{"compound": "tetragonal Hf₃Sn", "space_group": "I4/mmm", "method": "DFT (r2SCAN)", "tin electric field gradient (Vzz) [×10²¹ V/m²]": 1.69, "asymmetry parameter of the electric field gradient at Sn": 0.00}
{"compound": "orthorhombic ScMnRu", "space_group": "Imma", "method": "DFT (r2SCAN)", "scandium electric field gradient (Vzz) [×10²¹ V/m²]": -0.60, "asymmetry parameter of the electric field gradient at Sc": 0.27, "magnitude of the Sc quadrupole coupling constant [MHz]": 3.21, "highest Sc NQR frequency [MHz]": 0.682, "manganese electric field gradient (Vzz) [×10²¹ V/m²]": -5.37, "asymmetry parameter of the electric field gradient at Mn": 0.54}
{"compound": "triclinic C₁₃H₉NO₆", "space_group": "P1̄", "method": "r²SCAN+rVV10 shifted to the HSE06 gap", "calculated onset–gap separation (E_onset − E_gap) [eV]": 0.02, "optical absorption edge at 10 μm⁻¹ (direct transitions only) [eV]": 3.01, "α at 589 nm (direct transitions only) [per μm]": 0.00, "ideal solar cell efficiency for a 0.5 μm thick absorber with direct absorption only [%]": 4.5}
{"compound": "orthorhombic HfNbP", "space_group": "Pnma", "method": "DFT (r2SCAN)", "magnitude of the Nb quadrupole coupling constant [MHz]": 33.5, "highest Nb NQR frequency [MHz]": 5.58, "phosphorus electric field gradient (Vzz) [×10²¹ V/m²]": 2.57, "asymmetry parameter of the electric field gradient at P": 0.00}
{"compound": "LuUCu4Si4", "space_group": "P4/mmm", "method": "DFT (r2SCAN)", "absolute value of the spin moment μS at the U site (SOC included) [μB]": 2.09}
{"compound": "tetragonal NiMnSe₂", "space_group": "P4/mmm", "method": "r²SCAN+rVV10", "solar absorptivity of the opaque material [%]": 60, "daylight transmission at 10 nm thickness [%]": 32, "absorptive part ε2 of the interband dielectric function averaged from 800 to 2500 nm": 7.0}
{"compound": "Ti4PtIn", "space_group": "C2/m", "method": "DFT (r2SCAN)", "average Bader charge of Ti [e]": 0.73, "average Bader charge of Pt [e]": -1.99, "average Bader charge of In [e]": -0.94}
{"compound": "orthorhombic GdPdGe", "space_group": "Pmmn", "system": "Gd-155 Moessbauer spectrometry", "method": "DFT (r2SCAN)", "average isomer shift relative to the SmPd₃ source [mm/s]": 0.45}